Computed values

Compound; System; Theory; Remark; Binding energy of the Pt 4f7/2 photoemission line (zero at the Fermi level, calibrated using one measured line) [eV]; Platinum 4f7/2 core-electron binding energy shift (ΔCEBE) from the same level in the substrate [eV]
adsorbate-free Pt (111) facet; "surface Pt atom (bonded to 9 Pt, and to C of the adsorbate; 0.2 Å above the adsorbate-free surface's top heavy atom; Pt-Pt 2.73 to 2.96 Å, Pt-adsorbate C 2.05 Å; one of 4 alike) beside reacted Mo(CO)6 (split into C5MoO5 (on Pt) and CO (on Pt)), coverage 0.94 × 10¹⁴ cm⁻²"; RPBE ΔSCF on r²SCAN+rVV10 geometries; "its lab check passed, but had no case like this; other products may be lower"; 71.21; 0.15